r2SCAN gives FeMoNiPt [I-4m2] an average Bader volume of Mo of 13.3 Å^3, an average Bader volume of Fe of 10.6 Å^3, an average Bader volume of Ni of 11.2 Å^3 and an average Bader volume of Pt of 17.9 Å^3.
r²SCAN+rVV10 gives Br6CaCe2 [C2/m] an in-plane hole effective mass of 4.5 m_0, a hole DOS effective mass of 3.1 m_0, a N_V (300 K) of 1.4e+20 cm⁻³ and a valence-band separation E_v1 − E_v2 within the VBM spin channel of 0.04 eV.
r2SCAN predicts that Y2CuP2O [C2/m] has a band gap pressure coefficient of -11.5 meV/GPa, a calculated band gap volume deformation potential of 1.15 eV, a calculated volume deformation potential of the minimum direct band gap of 0.96 eV and a modulus of hydrostatic compression of 99.7 GPa.
r2SCAN predicts that Ta2VFe3 [R-3m] has a net magnetic moment μ of 0.00 μ_B/atom.
r2SCAN gives Pt9YZr2 [P4/mmm] a volume of 16.6 Å³ per atom.
r2SCAN gives AgCrTi [P4/nmm] a shear modulus of 60.4 GPa, a modulus of elasticity in tension of 153 GPa, a transverse contraction ratio of 0.27, a calculated density of 7.32 g cm⁻³, a modulus of hydrostatic compression of 109 GPa and a universal elastic anisotropy (A_U) of 0.53.
r2SCAN gives Ga2O3 [Cmc21] a mean Bader charge on gallium atoms of 1.97 e and a mean Bader charge on oxygen atoms of -1.31 e.
HSE06 gives NiNb2O6 [P1] a max abs(m) in Ni atomic spheres of 1.71 μ_B.
HSE06 predicts that Ag2Ga2Te3Se [C2] has a calculated band gap of 1.26 eV.
r2SCAN gives Sc2CoAuGa4 [Amm2] a 400–700 nm absorption cross section per volume of a sphere in water in the small-particle limit of 13 μm²/μm³ and a 700–1350 nm absorption cross section per volume of a sphere in water in the small-particle limit of 4.9 μm²/μm³.
r2SCAN gives BGeLaRh3 [Cmcm] an interband contribution to ε_2 at 0.5 eV of 17, an interband contribution to ε_2 at 0.75 eV of 28, an interband contribution to ε_2 at 1 eV of 26, an interband contribution to ε_2 at 1.25 eV of 25, an interband contribution to ε_2 at 1.5 eV of 26 and an interband contribution to ε_2 at 2 eV of 19.
r2SCAN predicts that O3PTl [P21/c] has a hole eff. mass (2° from a) of 2.8 m_0, a hole effective mass at 2° from the normal to the ab plane of 3.2 m_0 and a hole effective mass along b of 13 m_0.
r2SCAN gives Ca2GaSi3Zn4 [P-4m2] an average Bader volume of Ca of 13.9 Å^3, an average Bader volume of Zn of 16.3 Å^3, an average Bader volume of Ga of 19.1 Å^3 and an average Bader volume of Si of 22.6 Å^3.
r2SCAN predicts that Eu2Ir3Rh [R-3m] has a smallest iridium–iridium separation d_min of 2.68 Å, a nearest-neighbour bond length d(Rh–Ir) of 2.70 Å and a nearest-neighbour bond length d(Eu–Rh) of 3.14 Å.
r2SCAN predicts that InPd2TiZn2 [P-3m1] has a volume of 15.8 Å³ per atom.
r²SCAN+U gives Cd2FeO6Pu [R-3] a ΔH_f of -1.96 eV atom⁻¹.
r²SCAN+rVV10 gives C3H6Br2Cu2N6 [P21/m] an E above hull of 50 meV/atom, a cohesive energy of the solid of 4.32 eV atom⁻¹ and a calculated density of 3.09 g cm⁻³.
r²SCAN+rVV10 gives Br4GaOTa [C2] an E above hull of 58 meV/atom, a cohesive energy of the solid of 4.21 eV atom⁻¹, a calculated density of 5.39 g cm⁻³ and a ΔE_f with SOC of -1.326 eV atom⁻¹.
r2SCAN predicts that Y5SbP4 [R-3m] (remark: metallic, and in good metals electrons carry most of the heat) has an electron thermal conductivity k_e at room temperature (WF law) of 21 W/m-K, a ratio of bulk to shear moduli (K/G) of 1.50, a compressional wave velocity of 5.80 km/s, a transverse speed of sound of 3.44 km/s, an average elastic wave velocity v_m of 3.81 km/s, a Debye temp. of 392 K and a minimum lattice contribution to the thermal conductivity of 0.84 W/m-K.
r2SCAN gives AgCrPd2 [P4/mmm] a chromium electric field gradient (V_zz) of 0.05 ×10²¹ V/m², an asymmetry parameter η of the Cr EFG tensor of 0.00, a modulus of the chromium nuclear quadrupole coupling e²Qq/h of 0.168 MHz, a frequency of the uppermost Cr NQR line of 0.084 MHz, a palladium electric field gradient (V_zz) of -5.34 ×10²¹ V/m² and an asymmetry parameter η of the Pd EFG tensor of 0.42.
HSE06 gives TlEuMo2O8 [Pbcn] a calculated band gap of 2.55 eV.
r²SCAN+U gives CoF6FeNi [P42nm] an average Bader volume of Ni of 8.9 Å^3, an average Bader volume of Co of 9.3 Å^3, an average Bader volume of Fe of 9.7 Å^3 and an average Bader volume of F of 12.9 Å^3.
r²SCAN+U gives EuMnO3 [Pnma] a magnetic polarization J of 2.05 T and a spin polarization ratio at the Fermi level of 100 %.
r2SCAN gives Ti5WZn2 [I4/mmm] a ΔH_f of -0.11 eV atom⁻¹.